Calculated properties

crystal & method & remark & common logarithm of the rate constant of the forward reaction in s⁻¹ per site, at 200 °C and unit coverages & common logarithm of the rate constant of the forward reaction in s⁻¹ per site, at 300 °C and unit coverages & common logarithm of the rate constant of the forward reaction in s⁻¹ per site, at 400 °C and unit coverages & 300 °C reverse rate constant per site at unit coverages, log10(k/s⁻¹) \\
\hline
reaction RhCp(CO)2* + O* → Rh(cyclo[CCHCHCHCH])(CO)2* + OH* on Rh(100) & harmonic transition-state theory on rev-vdW-DF2 & this method missed its lab check on barriers; an adsorbate's ring lies on the surface, and has nearly left its metal & -0.2 & 2.1 & 3.7 & -3.2 \\